Simulation summary

* TiRu5Si4 [P4/mmm]: MACE-MPA-0 (machine-learned potential) K0 284 GPa